Calculated properties

compound	case	functional	result
TaBr5···HN(CH3)2 reactant complex on the gas-phase protonolysis pathway to Ta(N(CH3)2)Br4 + HBr	singlet spin state	ωB97X-D3(BJ)	Ta–Br separation for the bond that undergoes scission in the reaction 2.49 Å; Ta-Br MBO (bond broken on reaction) 1.09; H–N separation for the bond that undergoes scission in the reaction 1.02 Å; H-N MBO (bond broken on reaction) 0.94; Ta–N distance (bond formed in the reaction) 2.37 Å; Ta-N Mayer bond order (bond formed by the reaction) 0.41
ligand-exchange pathway from TaBr5 + SiH2I2 to TaBr4I + SiH2BrI in the gas phase	-	ωB97X-D3(BJ)	Ta–Br interatomic distance for the bond that reacts in the first reactant 2.46 Å; Mayer bond order of the reacting Ta-Br bond in the first reactant 1.15; q_Hirshfeld(Ta) in the first reactant 0.48 e; length of the reacting Si–I bond in the second reactant 2.41 Å; Mayer bond index for the Si-I bond that reacts in the second reactant 1.18; Si Hirshfeld charge (reactant 2) 0.24 e